Calculated properties

diamond cubic Si, point defect Pt<sub>Si</sub>, charge +1, spin 1/2, about C3v symmetry, nucleus: Pt with 4 Si at 2.36 to 2.37 Å, part of the defect, 2.37 Å from the atom with the most spin; PBEsol on HSE06 geometries (remark: transition-metal guests' couplings missed their lab check; much of the isotropic part may be the PAW potential's error; the orbital term is left out, and may be large); isotropic ¹⁹⁵Pt hyperfine coupling a: -48 MHz
beta-N<sub>4</sub>Si<sub>3</sub>, point defect Pt<sub>Si</sub>, charge -1, spin 1/2, about C1 symmetry, nucleus: Pt with 4 N at 1.97 to 2.12 Å, part of the defect and with the most spin; PBEsol on HSE06 geometries (remark: transition-metal guests' couplings missed their lab check; much of the isotropic part may be the PAW potential's error; the orbital term is left out, and may be large); isotropic ¹⁹⁵Pt hyperfine coupling a: -285 MHz